Q: What does r²SCAN give for orthorhombic Al1 Hg3 Sn4 (Cmmm, no. 65) (remark: doubtful: it relaxed to a cell whose proportions differ from the given one's by over 8%)?
A: The formation energy per atom is 0.20 eV atom⁻¹.

Task: estimate the SevenNet-l3i5 (machine-learned potential) result for tetragonal Co8 Fe1 (I4/mmm, no. 139) (-1% uniaxial strain along [110]).
Answer: volume 11.0 Å3/atom

Task: estimate the OFR2 result for orthorhombic Al2 Ir1 Rh3 W2 (Cmmm, no. 65).
Answer: mean density of states in a window of roughly ±0.4 eV centred on E_F 0.350 states/eV per atom

Task: estimate the EAM (force field) result for tetragonal Fe4 Ni1 Pd3 (I4/mmm, no. 139) (-1.6% biaxial strain in the (001) plane).
Answer: volume 12.8 Å3/atom

Q: What does AM05 give for monoclinic Cs1 Li1 Rb1 Sb1 (P2₁/m, no. 11)?
A: The volume is 41.1 Å3/atom.

Q: What does SevenNet-l3i5 (machine-learned potential) give for Rh5Ni (P-3m1)?
A: The c44 is 81.41 GPa, the Poisson's ratio ν_H in the Hill approximation is 0.337, the longitudinal wave velocity of the polycrystalline aggregate is 5.738 km/s, the transverse elastic wave velocity in the polycrystal is 2.847 km/s and the elastic-constant Debye temperature T_D is 396.1 K.

Task: estimate the r2SCAN+SOC result for tetragonal Cr7 V1 (I4/mmm, no. 139) (at 6 GPa).
Answer: calculated bandgap 0.00 eV

Task: estimate the r²SCAN result for trigonal As2 O8 Pb1 Ti1 (P3̄, no. 147).
Answer: harmonic mean of the directional hole effective masses 2.562 mₑ and median optical transition energy E_med 6.931 eV

Q: What does GGA-PBEsol give for trigonal Br6 K1 V2 (P3̄1m, no. 162) (spins alternating (0001) planes)?
A: The volume is 30.5 Å3/atom.

Task: estimate the PET-OMat-S (machine-learned potential) result for trigonal Fe8 Ni1 Pt1 (P3m1, no. 156).
Answer: formation energy per atom 0.07 eV atom⁻¹

Q: What does TASK give for RbCrSe2O8 (P-3)?
A: The largest on-site spin moment is 3.030 Bohr magnetons.

Task: estimate the PET-MAD-S 1.6 (machine-learned potential) result for rhombohedral As1 B5 P2 Sb2 (R3m, no. 160).
Answer: formation energy per atom 0.03 eV atom⁻¹